Calculated properties

O71.43Ta28.57 glass, tungsten substitutional on tantalum (WTa), site-to-site average by hybrid DFT (HSE06) (remark: this method missed its lab check; a learned potential made the glass) -> vertical defect level above E_v, charge state +1 to 0 4.64 eV, vertical charge transition level below the CBM, charge +1 to 0 0.25 eV, vertical defect level above E_v, charge state 0 to +1 2.62 eV, vertical charge transition level below the CBM, charge 0 to +1 2.26 eV, vertical defect level above E_v, charge state -1 to 0 3.22 eV, vertical charge transition level below the CBM, charge -1 to 0 1.67 eV